Simulation summary

Crystal & Symmetry & Theory & Elastic constant C33 [GPa] & Elastic constant C44 [GPa] & Elastic constant C66 [GPa] & measured \\
\hline
diamond cubic Si & Fd-3m & r²SCAN0 & 178 & 85.9 & 85.9 & C33 166.1 GPa (single crystal, sample axes, axes 1 and 2 not cube axes, laser ultrasonics group velocity), C44 79.62 GPa (diamond, 298 K, p-type, 410 ohm cm, ultrasound) \\
γ-copper(I) chloride & - & r²SCANh & 61.8 & 13.4 & 13.4 & C44 14.5 GPa (sphalerite, 300 K) \\